Computed values

- Au4Ag5Sn3 (P3m1, No. 156): MACE-MPA-0 (machine-learned potential) formation energy -0.04 eV per atom